First-principles data

At the MEAM (force field) level, MnFe5 [P2/m] shows a shear modulus (Hill average) of 81.97 GPa, a Young's modulus (Hill average) of 210.7 GPa, a Poisson's ratio (Hill average) of 0.285, a longitudinal speed of sound in a polycrystal of 5.904 km/s, a transverse speed of sound in a polycrystal of 3.236 km/s and an elastic Debye temperature of 471.6 K. According to SevenNet-l3i5+D3(BJ) (machine-learned potential), the point defect Zn_Ga in GaSb-I (1-in-16 replacement) has a substitution energy of 0.07 eV. At the DFT (LDA) level, the point defect S_F in cubic SrF2 [Fm-3m, cubic] (1-in-16 replacement) shows a calculated widest gap near the Fermi level of 4.409 eV and a calculated gap between filled and empty levels of 0.000 eV. According to DFT-PBE, TiNb3C2N2 [P-6m2] has a formation energy of -0.94 eV/atom. At the rSCAN level, hcp Cu(0001) (slab thickness = 10.6 Å) (remark: doubtful: it includes the strain energy of another functional's geometry) shows a surface energy of 1.47 J/m2. In experiments on Cu (fcc, Fm-3m), the mean surface energy is 1.7 J/m². According to MACE-MPA-0 (machine-learned potential), the neutral point defect V_Li (next to 5 Li and 4 N) in Li16Nb2N8O [R-3, rhombohedral] (pure-element reservoirs, 27-atom supercell) has a formation energy of 1.60 eV. At the r²SCAN+D3(BJ) level, the point defect Nb_Ti in TiMoS3Se [P3m1, trigonal] (1-in-4 replacement) shows a substitution energy of 0.78 eV. According to PET-OMat-S+D3(BJ) (machine-learned potential), the (010) surface of InGaN2 [Pmc21] (17.7 Å film) has a surface energy of 1.73 J/m2. According to PET-OMat-S (machine-learned potential), Ta5Nb3C2N2 [Pm, monoclinic] has a shear modulus (Hill average) of 99.97 GPa, a Young's modulus (Hill average) of 262.3 GPa, a highest zone-centre vibration of the computed cell of 656.1 cm⁻¹, an energy of mixing from Nb4CN and Ta4CN in the P21/m structure of -3.424 meV/atom, a Poisson's ratio (Hill average) of 0.312 and a longitudinal speed of sound in a polycrystal of 5.452 km/s. At the SevenNet-l3i5 (machine-learned potential) level, the neutral point defect Li_i in coesite (SiO2) (O-rich limit, 24-atom supercell) shows a formation energy of 1.72 eV. According to DFT-PBEsol, the (11-20) surface of MgFeO2 [R-3m] (4.4 Å film) has a density of states within about 0.2 eV of the Fermi level of 0.482 states/eV per atom, a spin polarisation near the Fermi level of -36.11 % and a largest spin moment on one atom of 3.252 μB. According to DFT (r2SCAN), TaPtAl2(010) [Pmc2_1, orthorhombic] (slab thickness = 5.7 Å) has a work function of 3.96 eV.